{"formula": "4H-silicon carbide", "xc": "rev-vdW-DF2", "energy relative to the R3m structure [meV/atom]": -555.6}